magnesium-doped Hf0.25Zr0.75O2, antipolar orthorhombic phase (Pbca), 3.12% of cation sites doped, 1.56% of oxygen sites vacant as compensation, no applied stress, one SQS realization with cell contents Zr24Hf7MgO63
functional: DFT-LDA
remark: not checked against measurements
shortest pseudocubic lattice parameter: 4.976 Å
intermediate pseudocubic lattice parameter: 5.035 Å
longest pseudocubic lattice parameter: 5.194 Å

otherwise clean InAs(111)B-2×2, reaction Cl* → Cl(g) (desorption of a radical) at a surface As adatom, one As neighbor left uncapped, A_cell = 1.92 nm²
functional: rev-vdW-DF2//r2SCAN+rVV10
remark: not checked against measurements
desorption energy, ΔE_des: 1.69 eV